Simulation summary

Task: estimate the DFT-r2SCAN result for La₅Ge₄ (space group Pnma).
Answer: formation energy -1.0 eV/atom

Q: What does DFT-r2SCAN give for SnGa₂ (space group I4/mmm)?
A: The volume is 21 Å³/atom.